First-principles data

DFT-PBEsol predicts that a neutral Pt vacancy (site 1 of 3) in Mg4YPt5 in P4/mmm (40-atom cell, from the pure elements) has a formation energy of 1.8 eV. DFT-PBEsol gives a neutral V_Ir center (4-fold site) in In2Ir2Sr in P4/nmm, tetragonal (pure-element reservoirs, 30-atom supercell) a formation energy of -0.2 eV. BEEF-vdW gives a Sb_S center (site 2 of 3) in Hf3S3Se7Sn2 in P3m1, trigonal (1 out of 9) (remark: doubtful: it includes the strain energy of another functional's geometry) a substitution energy of 3.3 eV. DFT-r2SCAN gives a Cd_Mg center in GaIn9Mg2 in P4/mmm, tetragonal (1 out of 4) a substitution energy of 0.4 eV. DFT-PBEsol gives a (101)-oriented slab of Ag2Mg3Rh (~9 Å thick, indexed on the ordered crystal's axes, outermost Ag replaced by Cd) a work function of 3.7 eV. HSEsol predicts that AlN2Sc(101) surface in P4/nmm, tetragonal (11.5 Å thin film) has an ionization potential of 3.4 eV. G0W0+BSE predicts that a 2D sheet of PS2SeZn in C2/m, monoclinic (1-layer) has a binding energy of the lowest direct exciton of 0.740 eV and an energy of the lowest bright exciton of 3.707 eV. DFT-PBEsol gives K5P2Rb(11-20) surface in P3m1, trigonal (11.3 Å thin film) (remark: doubtful: the gap is so narrow that the bands may be crossed or inverted) a computed band gap of 0.1 eV. DFT-HSE06 predicts that KNbO3 in Amm2 has a computed widest gap near the Fermi level of 3.437 eV and a computed gap between filled and empty levels of 3.437 eV. DFT-PBEsol predicts that the (110) surface of UAs in Pm-3m (9.8 Å film) has a surface energy of 1.2 J/m². DFT (LDA) predicts that a neutral V_Ti center (8-fold site) in Rh3Ti5 in P6_3/mcm, hexagonal (cell size N_atoms = 32) has a density of states within about 0.4 eV of the Fermi level of 1.222 states/eV per atom. optPBE-vdW gives Al2AsGa2Sb3 in Cm, monoclinic a computed gap between filled and empty levels of 0.000 eV. MACE-MPA-0 (machine-learned potential) predicts that CuLaNiY(010) surface in Amm2, orthorhombic (3.8 Å thin film) has a surface energy of 0.9 J/m². In the lab, SnS (orthorhombic, Pnma) shows a band gap of 1.08 eV. rVV10 predicts that SnS (stannous sulfide) in P2_1/m, monoclinic has a computed widest gap near the Fermi level of 0.533 eV and a computed gap between filled and empty levels of 0.533 eV. DFT-r2SCAN predicts that Br substituting for S in TiS in P63/mmc (1 in 18) has a density of states within about 0.4 eV of the Fermi level of 0.633 states/eV per atom. HSE06+D3(BJ) gives TaPt3Se6Te2 in P3m1 a density of states within about 0.4 eV of the Fermi level of 0.255 states/eV per atom. DFT-PBEsol predicts that a (10-10)-oriented slab of Ga4MgSr (~12 Å thick, indexed on the ordered crystal's axes, outermost Ga replaced by In) has a mean distance to the nearest neighbour of 2.855 Å, a height between the outermost atoms of 10.93 Å and a distance from a replaced site to the nearest atom of the rest of the film of 2.842 Å. MACE-MPA-0 (machine-learned potential) gives ZrScIr3In2 in Pm an energy of mixing from Sc2Ir3In2 and Zr2Ir3In2 in the R3m structure of -8.682 meV/atom. rev-vdW-DF2 gives AlSi2Zr2(100) surface in Immm, orthorhombic (7.7 Å thin film) a work function of 4.4 eV. DFT-HSE06 gives a 2D sheet of CrHfS2Te2 in P2/m, monoclinic (1-layer) (remark: doubtful: this k-mesh is coarse for a metal) a work function of 5.7 eV. DFT-PBEsol gives a (100)-oriented slab of BaPdRhSb2 (~9 Å thick, indexed on the ordered crystal's axes, outermost Rh replaced by Ir) a mean distance to the nearest neighbour of 2.733 Å, a height between the outermost atoms of 7.360 Å and a distance from a replaced site to the nearest atom of the rest of the film of 2.577 Å. DFT-PBEsol predicts that Al2NbNi(100) surface in I-4m2, tetragonal (5.7 Å thin film) has a computed band gap of 0.0 eV. PBEsol+D3(BJ) predicts that a (110)-oriented slab of HgTl (thickness ≈ 11 Å, Zn substituted for the outermost Hg) has a work function of 3.9 eV. MACE-MPA-0 (machine-learned potential) predicts that a neutral Li vacancy (site 2 of 2) in Li2MgIrO4 in P2/m (32-atom cell, from the pure elements) has a formation energy of 3.3 eV. PET-OMAD-S+D3(BJ) (machine-learned potential) gives As2GaIn3N2(010) surface in Cm, monoclinic (3.8 Å thin film) a surface energy of 0.8 J/m². DFT-HSE06 predicts that a Ga_Ge center in Ge2Mg6Sr in P4/mmm, tetragonal (1 out of 8) has a density of states within about 0.4 eV of the Fermi level of 0.284 states/eV per atom. DFT-r2SCAN gives a Ge_Si center (next to 2 Fe and 7 Zr) in Fe2Si3Zr3 in Cmcm, orthorhombic (1 out of 18) a substitution energy of 0.2 eV. DFT-PBEsol predicts that As2C2Nb3Ti in P3m1, trigonal has a density of states within about 0.2 eV of the Fermi level of 0.279 states/eV per atom, a shear modulus (Hill average) of 137.7 GPa, a Young's modulus (Hill average) of 340.0 GPa, an elastic constant C11 of 359.0 GPa, an elastic constant C12 of 114.3 GPa and an elastic constant C13 of 154.1 GPa. N12 predicts that a Pd_Co center (next to 6 Co, 1 Mg and 7 Ti) in Co4MgTi3 in R-3m, rhombohedral (1 out of 16) has a density of states within about 0.4 eV of the Fermi level of 0.875 states/eV per atom, a spin polarisation near the Fermi level of 15.90 %, a net spin moment of the cell of 7.474 μB and a largest spin moment on one atom of 0.752 μB. DFT-PBEsol gives Pb3S2Se3Sn2(11-20) surface in R3m, rhombohedral (4.2 Å thin film) an electron affinity of 3.3 eV. DFT-PBEsol gives CdS2Se3Zn4 in R3m, rhombohedral a hole mass (harmonic mean over directions) of 0.255 m_e, a shear modulus (Hill average) of 26.54 GPa, a Young's modulus (Hill average) of 70.24 GPa, an elastic constant C11 of 107.2 GPa and an elastic constant C12 of 47.08 GPa. PET-MAD-S 1.6 (machine-learned potential) gives Sn2Te5(010) surface in C2/m, monoclinic (4.3 Å thin film) a surface energy of 0.3 J/m².